Relaxed structures from a DFT study of the gas-phase protolysis SiClI(CH3)2 + HI → SiClI2CH3 + CH4

They can include metastable forms and fragments. Learned potentials proposed many of the starting structures.

A free molecule (2 C, 1 Cl, 6 H, 1 I and 1 Si atoms, singlet), relaxed in ωB97X-D3(BJ):
11
pbc="F F F"
C -1.02 0.837 0.912
H -0.54 1.827 0.86
H -1.916 0.841 0.271
H -1.331 0.654 1.951
Si 0.159 -0.473 0.346
C 0.742 -0.26 -1.398
H -0.117 -0.28 -2.088
H 1.434 -1.068 -1.676
H 1.265 0.703 -1.508
Cl -0.764 -2.303 0.511
I 2.088 -0.477 1.818
